Within DFT (PBEsol), Zr$_2$PbP (P6$_3$/mmc) (-1.5% equibiaxial strain in (10-10)) is found to have a strain energy E$_s$ of 2.604 meV/atom and an avg. in-plane stress (+ = tension) of -1.528 GPa.